compound; symmetry; system; theory; remark; result; experiment
Sn2GeS6; -; 2D sheet; HSE06; -; electron affinity 5.18 eV; -
GeSi2N4; Cc; biaxially strained by -1% in the (010) plane; PET-OMAD-S (machine-learned potential); -; volume 10.0 Å³ per atom; -
InLiO; P4/mmm; -; PBEsol; -; "lattice parameter a 2.983 Å; lattice constant c 4.461 Å; ρ 5.762 g cm⁻³; avg. NN distance rNN 2.150 Å; shortest In–neighbor distance in the first coordination shell 2.231 Å; maximum distance from In to its first-shell neighbors 2.231 Å"; -
Ta3Ga2; P4/mbm; -; PBE; -; E_f -0.27 eV atom⁻¹; -
MgZnO2; P3m1; biaxially strained by +2% in the (0001) plane; PET-MAD-S 1.6 (machine-learned potential); -; "ΔE vs. the undeformed cell 5.590 meV atom⁻¹; direction-averaged in-plane stress σip (positive for tension) 3.563 GPa"; -
silicon-III; -; -; PBEsol; -; B0 92 GPa; bulk modulus = 117 GPa (Si-III (bc8), pressure derivative fixed at 5, compression)
SnGePCl; -; sheet, +1.5% biaxial strain in its plane; rev-vdW-DF2; doubtful; directionally averaged hole effective mass (harmonic mean) 0.423 m_0; -
Ru2Co5Ni; P4/mmm; -; PET-OMat-S (machine-learned potential); without LO-TO splitting; highest optical phonon frequency at Γ 252 cm⁻¹; -
Ta3CN2; R32; -; LDA (VWN); -; mean density of states in a window of roughly ±0.2 eV centred on EF 0.433 states/eV per atom; -
In2GaAlN4; I-4; biaxially strained by +1.5% in the (001) plane; PBEsol; -; "lattice parameter a 4.803 Å; lattice constant c 9.099 Å; ρ 6.050 g cm⁻³; avg. NN distance rNN 1.978 Å; shortest Al–neighbor distance in the first coordination shell 1.905 Å; maximum distance from Al to its first-shell neighbors 1.905 Å"; -
SnSSe; -; 2D sheet; revPBE; -; calculated band gap 1.07 eV; -
In4PAs3; Cm; -; SevenNet-l3i5 (machine-learned potential); without LO-TO splitting; highest optical phonon frequency at Γ 296 cm⁻¹; -